Calculated properties

Formula	Space group	Method	Result
CrB-type vanadium monoboride	-	PET-OMat-S (machine-learned potential)	lowest zone-center optical phonon frequency (negative if imaginary) 285.6 cm-1
AgCuSnTe4Zn	No. 82	DFT-HSE06	theoretical lowest direct bandgap 0.415 eV; hole conductivity effective mass (directional harmonic mean) 0.141 m₀
MoTi4	No. 12	DFT-r2SCAN	mean density of states in a window of roughly ±0.2 eV centred on E_F 1.302 states/eV per atom; ħω_p (directional average) 3.712 eV; product of resistivity and electron mean free path, averaged over directions 9.906 10⁻¹⁶ Ω m²
chalcopyrite CuGaS2	I-42d	DFT-HSE06	lowest zone-center optical phonon frequency (negative if imaginary) 80.37 cm-1